Sn3Ge4 (space group R-3m, #166) by r²SCAN -> theoretical electronic band gap 0.00 eV
BaVNiP2 (space group I-4m2, #119), biaxially strained by +0.8% in the (110) plane by PBEsol+DMFT -> theoretical electronic band gap 0.00 eV
ordered HgS0.25Te0.75 (space group P3m1, #156) by HSE -> theoretical electronic band gap 0.00 eV
NbOCl2Br (space group C2/m) by HSE06+D3(BJ) -> theoretical electronic band gap 3.21 eV